## Fm-3m LaSe(100) on P63/mmc Ru(10-10)
r²SCAN+rVV10 results
work of separation (WoS): 3.03 J/m²
shortest distance across the interface: 2.52 angstrom
ΔΦ (LaSe relative to Ru): -2.57 eV